DFT results

Formula, Space group, System, Theory, Remark, Result, lab value
Na2Sc2As2O, #139, +2.4% strain applied along the [001] axis, HSE, doubtful, calculated minimum direct band gap 0.216 eV, -
Cs2GeCl3Br, #107, -, LDA, -, calculated minimum direct band gap 1.550 eV, -
Ge2H12B2N2, #14, pressure: 3 GPa, GW (G₀W₀@PBEsol), -, calculated minimum direct band gap 5.444 eV, -
Ca2ZnSeO6, #146, keeping the Ca2ZnWO6 lattice, r²SCAN, -, calculated minimum direct band gap 1.627 eV, -
Ag6Si2O7, #13, -, evGW0@r2SCAN, -, calculated minimum direct band gap 1.893 eV, -
montroydite (HgO), #62, -, r2SCAN+D3(BJ), -, calculated minimum direct band gap 1.815 eV, -
MnGeO2, Cmc21, +2% biaxial strain in the (010) plane, HSE, -, calculated minimum direct band gap 2.679 eV; maximum atom-resolved spin moment 4.485 Bohr magnetons, -
BaMgSeSO8, #146, pressure: 2.5 GPa, GGA-PBEsol, -, calculated minimum direct band gap 4.153 eV, -
LiI, #194, -, vdW-DF2, -, calculated minimum direct band gap 4.080 eV, "LiI (rock salt, Fm-3m): band gap = 6.1 eV (mostly low-temperature values)"
Pb2ScBiO6, #148, +1.5% strain applied along the [0001] axis, WC, -, calculated minimum direct band gap 1.567 eV, -
Zn5In2Se8, #119, keeping the Zn5In2S8 lattice, HSE, -, calculated minimum direct band gap 2.323 eV, -
CsGaSe2, #71, pressure: 8 GPa, TPSSh, -, calculated minimum direct band gap 2.885 eV; median optical excitation energy 6.866 eV, -